Simulation summary

| Formula | Symmetry | Case | Theory | Remark | Result |
|---|---|---|---|---|---|
| monoclinic zirconia | P21/c, No. 14 | complex of zirconium-site gallium and zirconium-site germanium (GaZr–GeZr), charge -1, atom: Ge with 6 O at 1.87 to 2.28 Å, part of the defect | PBEsol ΔSCF on r2SCAN geometries | such values missed their lab check | ΔEB(Ge 2p) relative to Ge_Zr (q = 0) -0.21 eV |
| V_OH defect (one H inside an O vacancy) in a-In-Sn-Zn-O with In:Sn:Zn = 1:1:1 | - | defect charge +1, H bridging Zn and In at 1.79 and 2.09 Å respectively, H to nearest O 2.57 Å | r2SCAN | a learned potential made the glass; this method's wavenumbers just missed their lab check | harmonic ν_max of H 1122 1/cm; QB(H) -0.50 e |
| bulk diffusion of Al in Cu | - | - | RPBE+D4 | the same calculation in r2SCAN missed its lab check | overall diffusion activation energy (migration plus any defect formation) 2.44 eV |
| Y on Mo's site beside a vacancy of Se in free-standing monolayer 2H-MoSe2 | - | - | r2SCAN+rVV10 | a lower bound, as the guest's own compounds aren't counted; not checked against measurements | neutral defect formation energy under Mo-rich conditions, with μ_Y referenced to hcp Y 1.21 eV; neutral defect formation energy under Se-rich conditions, with μ_Y referenced to hcp Y 0.18 eV |
| F-43m GaAs containing 6.9×10²⁰ cm⁻³ of Y_Ga defects (3.12% of Ga sites) | - | regularly spaced neutral dopants, constrained to the pristine r2SCAN cell, no SO coupling | r2SCAN | not checked against measurements | number of free carriers per dopant atom in the host bands 0.00 |
| α-cristobalite SiO2(101) slab bearing 4.9 single silanols (≡Si-OH) per square nanometer of surface | - | band of the skeletal bend at N bonded to two C, Hf and Si (one mode per cell) at the reacting site after the step Hf-O-H* + SiH(NMe2)3 → Hf-O-SiH(NMe2)2* + HNMe2 (earlier: HfCl4 binds at O-H and loses Cl as HCl, then H2O replaces the grafted group's Cl with OH, releasing HCl (three times)), lateral cell size 1.6 nm² | PBEsol | not checked against measurements; the product may have lower forms; rough, from few k-points | total in-plane IR intensity per cell (both components added) 14 km/mol |
| otherwise H-covered Ge(001)-2×1 | - | reaction GeH3Cl(g) → GeH3* + Cl* (dissociative adsorption) at the two atoms of one dimer (bare Ge and bare Ge), 2.56 nm² cell | transition-state theory on HSE06-D3(BJ)//r2SCAN+rVV10 | r2SCAN+rVV10 missed its lab check on barriers | base-10 logarithm of the per-site rate (s⁻¹, per free site) of barrier crossing from the gas at 1 Torr and 300 °C 3.4; base-10 logarithm of the per-site rate (s⁻¹, per free site) of barrier crossing from the gas at 1 Torr and 400 °C 3.1; base-10 logarithm of the per-site rate (s⁻¹, per free site) of barrier crossing from the gas at 1 Torr and 500 °C 3.0; log10 of the rate coefficient in s⁻¹ for crossing the barrier out of the adsorbed state at 300 °C 8.1; log10 of the rate coefficient in s⁻¹ for crossing the barrier out of the adsorbed state at 400 °C 8.7; log10 of the rate coefficient in s⁻¹ for crossing the barrier out of the adsorbed state at 500 °C 9.2 |
| amorphous GaZnO_x (Ga/Zn = 1/1) | - | nearest metal to an H on metal at an O vacancy holding two H (charge 0) | LAK ΔSCF on r2SCAN geometries | not checked against measurements; a learned potential made the glass; some sites include a lasting rearrangement of the glass | mean Zn 2p core-level binding-energy shift over 7 Zn sites (relative to the Zn mean in the defect-free film) 0.04 eV; minimum Zn 2p core-level binding-energy shift over 7 Zn sites (relative to the Zn mean in the defect-free film) -0.16 eV; highest zinc 2p binding-energy shift among the 7 sites occupied by zinc, with that element's mean in the defect-free film taken as zero 0.47 eV; intersite spread in the chemical shift of the Zn 2p photoelectron binding energy (1σ, restricted to the 7 sites where that atom is Zn) 0.21 eV |
| (CH3)3CNH2* + O* → (CH3)3CNH* + OH* on Mo(110) predosed to 10.7 O per nm² | - | simulation cell of 1.12 nm² in the surface plane | RPBE//rev-vdW-DF2 | the layer has a lower arrangement that the search missed; the layer rearranges into a higher form than its reference, and a lower one may exist | Ea relative to separately adsorbed reactants 1.40 eV; change in transition-state energy from the clean surface, with both energies relative to the gas 0.99 eV |
| the gas-phase dissociative ionization e⁻ + Mg(NHMe)(NEtMe) → Mg(NEtMe) + NHMe⁺ (rearranged) + 2 e⁻ | - | - | B2GP-PLYP-D3(BJ)//ωB97X-D3(BJ) | not checked against measurements | thermochemical threshold Eth(0 K) 9.12 eV |
| amorphous HfO2 film on a monolayer of WS2 | - | Hf atom (bonded to 5 O at 2.07 to 2.17 Å and 1 Hf at 3.42 Å; 1.9 Å from the defect's centre; 5.0 Å into the amorphous HfO2 from the interface) at an O vacancy (charge 0; 3.2 Å into the amorphous HfO2 from the interface) in a stack | r2SCAN ΔSCF on HSE06+D3(BJ) geometries | atoms' shifts narrowly missed their lab check; one small model of the interface; the frozen core made Hf's shifts 21% too large in test molecules | ΔBE(Hf 4f) vs. the interior mean of defect-free amorphous HfO2 -0.57 eV |
| reaction NO* → N* + O* on Sc/Si-terminated ScSi(010) (axes c < a < b) | - | - | harmonic transition-state theory on RPBE//rev-vdW-DF2 | - | log10 of the reverse rate constant in s⁻¹ at 300 °C, per site at unit coverages -8.3 |